{"formula": "melt-quenched amorphous InGaZnO4 (quench rate 3 K/ps)", "case": "Ga atom (bonded to 5 O at 1.86 to 2.04 Å), quenched, defect-free, sample ID 7", "xc": "r2SCAN", "remark": "such values missed their lab check; a learned potential made the glass", "⁷¹Ga NMR quadrupolar coupling parameter C_Q [MHz]": -13.0, "EFG tensor asymmetry": 0.77}
{"formula": "amorphous Ga2O3", "case": "Ga atom (bonded to 4 O; 3.83 Å from the defect) at an O vacancy holding one H (charge -1; as H on metal; the missing O was bonded to 3 Ga; nearest metals Ga at 1.7 Å, Ga at 1.9 Å, Ga at 2.3 Å, Ga at 3.4 Å and Ga at 3.6 Å)", "xc": "r2SCAN", "remark": "such values missed their lab check; a learned potential made the glass; metals trap two of the electrons, and in HSE06 such forms are almost never as stable as charge +1", "⁷¹Ga NMR quadrupolar coupling parameter C_Q [MHz]": 23.8, "EFG tensor asymmetry": 0.49}